ZrCl4 adsorbed on fluorinated rutile GeO2(110), with 5.6 terminal F and 5.6 bridging F per nm², coverage 0.93 per nm², intact by r²SCAN+rVV10 → shortest bond from adsorbate Zr to surface F 2.49 Å, largest change in Zr-Cl bond length on adsorption 0.044 Å